First-principles data

We ran PBEsol on a cluster of 6 niobium atoms on a bare (10-10)-oriented wurtzite ZnO substrate (lowest total energy among the structures sampled, no cluster-surface reaction) (remark: the same calculation in r2SCAN+rVV10 missed its lab check; a larger cell may hold a lower, longer shape; rests on an intact structure that is metastable against reacting with the surface; the program warned about an electronic state) and found that its energy released per atom on forming the adsorbed cluster from free gas-phase atoms (positive if exothermic) is 5.97 eV.